Task: estimate the DFT (r2SCAN) result for monoclinic intermetallic Sr5Zn2 (C2/c).
Answer: cell parameter a 18.84 Å, lattice parameter b 7.569 Å, cell parameter along the c axis 8.299 Å, ρ 3.221 g/cm^3, mean nearest-neighbor separation 3.286 Å and conventional unit-cell parameter β 97.66 °

Q: What does DFT (r2SCAN) give for the point defect Cd_{Au} in cubic gold zinc germanide (AuZnGe) (F-43m) (1 in 8)?
A: The cell parameter a is 6.091 Å, the doped-site bond distance d_avg, averaged over the 8 nearest neighbours is 2.765 Å and the change in average atomic volume is 0.739 %.

Task: estimate the hybrid DFT (HSE06) result for orthorhombic calcium platinum oxide (Ca2PtO4) (Pbam).
Answer: cell parameter a 5.719 Å, lattice parameter b 9.544 Å, cell parameter along the c axis 3.205 Å, ρ 6.441 g/cm^3, mean nearest-neighbor separation 2.108 Å and shortest interatomic contact 2.017 Å

Q: What does DFT (r2SCAN) give for the point defect As_{P} (site 5 of 6) in orthorhombic ordered Ga0.375Al0.625P (Amm2) (1 in 16)?
A: The cell parameter a is 3.879 Å, the lattice parameter b is 7.758 Å, the cell parameter along the c axis is 21.90 Å, the doped-site bond distance d_avg, averaged over the 4 nearest neighbours is 2.428 Å and the change in average atomic volume is 0.704 %.